Crystal, Symmetry, Theory, Remark, Result
In2B4P3Sb3, P3m1, r²SCAN, -, density 5.204 g/cm³; mean distance to the nearest neighbour 2.148 Å; lattice constant a 3.775 Å; lattice constant c 18.90 Å; mean distance from the B site to its 4 nearest neighbours 2.231 Å
Mg-Co-Pt-Cu compound Mg2CoPtCu4, I4/mmm, PBEsol, not the ground state, bulk modulus 138 GPa